First-principles data

LAK on r2SCAN geometries run on amorphous-phase InGaZnO4, Ga atom (neighbours O at 1.80, 1.83 and 1.84 Å; H at 1.66 Å; nearest metal Zn at 2.91 Å; 1.66 Å from the defect) at an O vacancy holding one H (charge +1; as H on metal; the missing O was bonded to 1 In, 1 Ga and 1 Zn; nearest metals Ga at 2.0 Å, Zn at 2.0 Å, In at 2.5 Å, Zn at 3.2 Å and In at 3.4 Å) (remark: such values missed their lab check; a learned potential made the glass) finished: NQCC C_Q for Ga-71 = 13.1 MHz, quadrupolar asymmetry parameter ηQ = 0.60